r²SCAN run on Au1 In1 Sn1 in F-43m, at the lattice parameters of InNiSn finished: resistivity ρ at 300 K = 9.2 μΩ cm
GGA-PBEsol run on Hf2InC MAX phase in P63/mmc, at a pressure of 12 GPa finished: resistivity ρ at 300 K = 10.7 μΩ cm; vs measured: Hf2InC (P63/mmc) at ambient pressure: resistivity = 19 μΩ cm (300 K)
GGA-PBEsol run on LaAuCuGa in R3m finished: resistivity ρ at 300 K = 59.5 μΩ cm
GGA-PBEsol run on Al2 Mo1 Ru3 in Cmmm finished: resistivity ρ at 300 K = 19.3 μΩ cm
GGA-PBEsol run on Ru3Cu2Al5 in P2/m finished: resistivity ρ at 300 K = 12.4 μΩ cm
GGA-PBEsol run on Ge1 La2 Ru1 in Amm2 finished: resistivity ρ at 300 K = 105.2 μΩ cm
r²SCAN run on Al2 Cu2 Pd2 Ti1 Zr1 in P-4m2 finished: resistivity ρ at 300 K = 45.7 μΩ cm
r²SCAN run on Ge2 Mg1 Y1 Zn1 in P3m1 finished: resistivity ρ at 300 K = 18.4 μΩ cm